reaction Co(CH2CHCH2)(CO)3(g) + 1/2 CH3CH2OH(g) → Co(s) + 3/2 CH2CCH2(g) + 1/2 CH3CHO(g) + 3/2 CO2(g)
functional: r2SCAN+rVV10//rev-vdW-DF2
remark: this method missed its lab check, putting depositions too far uphill
electronic contribution to the reaction energy: 1.38 eV
free energy of reaction, ΔG_r, at 200 °C and a partial pressure of 1 bar for each gas: -0.07 eV
free energy of reaction, ΔG_r, at 300 °C and a partial pressure of 1 bar for each gas: -0.34 eV
free energy of reaction, ΔG_r, at 400 °C and a partial pressure of 1 bar for each gas: -0.60 eV

the reaction ScCp3(g) + 1/2 Si2Cl6(g) + 3 H2(g) → ScSi(s) + 3 CpH(g) + 3 HCl(g)
functional: rev-vdW-DF2
remark: this method missed its lab check, putting depositions too far uphill
electronic contribution to the reaction energy: 3.75 eV
free energy of reaction, ΔG_r, at 200 °C and a partial pressure of 1 bar for each gas: 2.46 eV
free energy of reaction, ΔG_r, at 300 °C and a partial pressure of 1 bar for each gas: 2.17 eV
free energy of reaction, ΔG_r, at 400 °C and a partial pressure of 1 bar for each gas: 1.89 eV

reaction Rh(hfac)(CO)2(g) + 2 HCOOH(g) → Rh(s) + CF3CHO(g) + 7 CO(g) + 1/2 H2(g) + 3 HF(g), hfac: hexafluoroacetylacetonate
functional: rev-vdW-DF2
remark: this method missed its lab check, putting depositions too far uphill
electronic contribution to the reaction energy: 6.03 eV
free energy of reaction, ΔG_r, at 200 °C and a partial pressure of 1 bar for each gas: -0.92 eV
free energy of reaction, ΔG_r, at 300 °C and a partial pressure of 1 bar for each gas: -2.22 eV
free energy of reaction, ΔG_r, at 400 °C and a partial pressure of 1 bar for each gas: -3.51 eV

reaction Ru(PhEt)(chd)(g) + 5/2 (CH3)3CNH2(g) → Ru(s) + 43/4 C2H4(g) + 5/2 HCN(g), PhEt: ethylbenzene, chd: 1,3-cyclohexadiene
functional: RPBE//rev-vdW-DF2
remark: this method missed its lab check, putting depositions too far uphill
electronic contribution to the reaction energy: 8.89 eV
free energy of reaction, ΔG_r, at 200 °C and a partial pressure of 1 bar for each gas: 0.01 eV
free energy of reaction, ΔG_r, at 300 °C and a partial pressure of 1 bar for each gas: -1.63 eV
free energy of reaction, ΔG_r, at 400 °C and a partial pressure of 1 bar for each gas: -3.25 eV

the reaction Cu(acac)2(g) + 3 O3(g) → Cu(s) + 2 CH3C(O)CHO(g) + 2 CH2CO(g) + 3 O2(g) + H2O(g), acac: acetylacetonate
functional: RPBE//rev-vdW-DF2
remark: this method missed its lab check, putting depositions too far uphill
electronic contribution to the reaction energy: -6.35 eV
free energy of reaction, ΔG_r, at 200 °C and a partial pressure of 1 bar for each gas: -9.93 eV
free energy of reaction, ΔG_r, at 300 °C and a partial pressure of 1 bar for each gas: -10.62 eV
free energy of reaction, ΔG_r, at 400 °C and a partial pressure of 1 bar for each gas: -11.30 eV

reaction Pt(acac)2(g) + 16 N2O(g) → Pt(s) + 10 CO2(g) + 7 H2(g) + 16 N2(g), acac: acetylacetonate
functional: optB88-vdW//rev-vdW-DF2
remark: this method missed its lab check, putting depositions too far uphill
electronic contribution to the reaction energy: -37.15 eV
free energy of reaction, ΔG_r, at 200 °C and a partial pressure of 1 bar for each gas: -49.72 eV
free energy of reaction, ΔG_r, at 300 °C and a partial pressure of 1 bar for each gas: -51.90 eV
free energy of reaction, ΔG_r, at 400 °C and a partial pressure of 1 bar for each gas: -54.13 eV

MoF₆(g) + (21/2) SiH₂Cl₂(g) ⟶ MoSi₂(s) + (3/2) SiF₄(g) + 7 SiHCl₃(g) + 7 H₂(g)
functional: rev-vdW-DF2
remark: this method missed its lab check, putting depositions too far uphill
electronic contribution to the reaction energy: -8.34 eV
free energy of reaction, ΔG_r, at 200 °C and a partial pressure of 1 bar for each gas: -10.02 eV
free energy of reaction, ΔG_r, at 300 °C and a partial pressure of 1 bar for each gas: -10.32 eV
free energy of reaction, ΔG_r, at 400 °C and a partial pressure of 1 bar for each gas: -10.64 eV

reaction HfF4(g) + 1/2 Si2Cl6(g) + 7/2 H2(g) → HfSi(s) + 3 HCl(g) + 4 HF(g)
functional: rev-vdW-DF2
remark: this method missed its lab check, putting depositions too far uphill
electronic contribution to the reaction energy: 6.94 eV
free energy of reaction, ΔG_r, at 200 °C and a partial pressure of 1 bar for each gas: 5.82 eV
free energy of reaction, ΔG_r, at 300 °C and a partial pressure of 1 bar for each gas: 5.54 eV
free energy of reaction, ΔG_r, at 400 °C and a partial pressure of 1 bar for each gas: 5.26 eV